Simulation summary

zinc-blende GaP (space group F-43m), Sb on Ga's site, charge -1, spin 1/2, about C3v symmetry, nucleus: P with 4 Ga at 2.34 to 2.36 Å, 5.51 Å from the atom with the most spin, mean of 3 alike | HSE06 | net spin on the atom (in its Voronoi cell) 0.010 electrons | net s spin on the atom (in its PAW sphere) 0.002 electrons | net p spin on the atom (in its PAW sphere) 0.004 electrons
HfZrO4 (hafnium zirconate) (space group Pc), substitutional manganese impurity at the hafnium site, polar orthorhombic phase, Hf and Zr in alternate (001) planes, charge -1, spin 2, about C1 symmetry, nucleus: Zr with 7 O at 2.04 to 2.25 Å, 3.37 Å from the atom with the most spin | DD-PBE0 on HSE06 geometries | net spin on the atom (in its Voronoi cell) 0.003 electrons
hexagonal La2O3 (space group P-3m1), Hf on La's site next to Hf on La's site, charge -1, spin 1/2, about C1 symmetry, nucleus: Hf with 6 O at 2.10 to 2.17 Å, part of the defect, 3.79 Å from the atom with the most spin | PBEsol on HSE06 geometries (remark: this charge is never the stable one; the cell is far too small for this state) | net spin on the atom (in its Voronoi cell) 0.003 electrons
InP (indium monophosphide), antisite phosphorus on the indium sublattice, charge +1, spin 1/2, about C3v symmetry, nucleus: In with 4 P at 2.54 to 2.61 Å, 6.44 Å from the atom with the most spin, mean of 3 alike | PBEsol on HSE06 geometries (remark: its structure isn't quite that of the measured centre) | net spin on the atom (in its Voronoi cell) 0.016 electrons